Simulation summary

* Si2ON2 [Cmc21], La on Si's site: DD-RSH-CAM (remark: this charge state isn't settled) shortest La–O bond length, q = -1 2.15 Å, displacement of La from the lattice site in charge state -1 0.87 Å, shortest La–N bond length, q = -2 2.29 Å, displacement of La from the lattice site in charge state -2 0.79 Å, shortest La–O bond length, q = -3 2.20 Å, displacement of La from the lattice site in charge state -3 0.75 Å
* gas-phase dissociation Ge(NMe2)⁺ → Ge⁺ + NMe2: ωB97M-V//ωB97X-D3(BJ) (remark: not checked against measurements) D(0 K) 4.39 eV
* free-standing (001) slab of polar orthorhombic (Pca21) HfO₂ with 4 cation layers, Ps along c, 1 × (F⁻ adsorbed on the + face, F replacing O on the − face) per cell of area 26 Å²: r²SCAN+rVV10 (remark: not checked against measurements) surface stress σs parallel to the 5.01 Å side of the cell (+ tensile, − compressive) 1.69 N/m, surface stress σs perpendicular to the 5.01 Å cell vector (negative if compressive) -0.71 N/m, shear surface stress abs(f12) (axis 1 along the 5.01 Å lattice vector) 2.55 N/m
* thermal ALD Ru on Ru(101̄5), pulse sequence Ru(EtCp)2 → HCOOH, doses: 10 Pa for 2 s then 100 Pa for 10 s, with 5 s purges: a mean-field microkinetic model on RPBE//rev-vdW-DF2 (worse than guessing on published processes) (remark: this model missed its lab check; every site acts as a step edge in the model; the precursor already loosens a ligand as it lands; the model has no sink for the precursor's carbon, so any that stays limits growth; no growth of Ru; that may be false, as this functional puts deposition too far uphill; not yet steady) net number of Ru atoms deposited per unit area per cycle at 100 °C 0.0063 atoms/nm²
* P adatom on free-standing monolayer 2H-MoTe₂: HSE06 (remark: such sites, shapes and spins missed their lab check) N_↑ − N_↓ (q = +2) 1 Bohr magnetons, nearest-neighbor P–Te distance in charge state +2 2.45 Å, h_P above the outer atomic plane (q = +2) 1.09 Å, QB(P) at q = +2 -0.22 e, nearest-neighbor P–Te distance in charge state +1 2.43 Å, h_P above the outer atomic plane (q = +1) 2.25 Å
* S-site As in free-standing 2H-MoS₂ single layer: r²SCAN+rVV10+SOC (remark: such values missed their lab check) charge-state transition level (0/-) referenced to the VBM 0.49 eV, charge-state transition level (0/-) under the CBM 1.24 eV, (0/-1) charge transition level relative to the vacuum level -5.64 eV
* the aqueous cleavage of the Si-Si bond of SiHF2-SiH3 (a cluster model of silicon) by HF, 3 further explicit waters, etchant at 1 mol/L, associative path: r²SCAN-D4/SMD//B3LYP-D4 (remark: this method missed its lab check) maximum Gibbs energy rise from the reactants or any minimum to a later transition state at 25 °C 69.1 kJ mol⁻¹, common logarithm of the transition-state theory (TST) rate per bond per second in 1 molar etchant at 25 °C 0.7
* Al (aluminium) [Fm3̄m], Rh substituting for Al at the unstable stacking fault for 1/6[112̄] slip on (111): r²SCAN (remark: not checked against measurements) segregation energy at the site closest to the fault plane (negative = bound) 0.039 eV, segregation energy at the lowest-energy site near the fault (negative = bound) -0.051 eV, Δγ per 1% of sites (dilute random solution estimate) 3.0 mJ/m²